Computed values

Compound  Case  Method  Harmonic wavenumber of the band's lowest mode [cm-1]  Harmonic wavenumber of the band's highest mode [cm-1]
otherwise H-covered Si(110)  band of the rock of SiH3 bonded to Ge (2 modes per cell) at the reacting site before the step SiH3* → SiH* + H2(g) (at two bonded surface atoms (Ge-SiH3 and Ge-H)), 1.3 nm² cell  r2SCAN+rVV10  509  524